Computed values

Q: What does PBEsol on r2SCAN geometries give for Hf diffusion via vacancies in AlIr in Pm-3m, No. 221 (on the Al sublattice, in a pair with one Al vacancy) (remark: not checked against measurements; activation energies built on it missed their lab check)?
A: The migration barrier (in all three dimensions) is 3.48 eV and the top of the highest hop in which the guest moves (above the lowest guest-vacancy pair) is 3.48 eV.

Task: estimate the r2SCAN with HSE06 band edges result for vanadium on the C site in Si$_{2}$CN$_{4}$ in Aea2, No. 41 (Δμ_V = -2.71 eV, Δμ_C = 0 eV, relative to the elemental phases) (remark: not converged with the cell's size; the host itself is unstable; the chemical potentials are unsure; not checked against measurements).
Answer: formation energy with Fermi level at valence band top (charge +2) 1.48 eV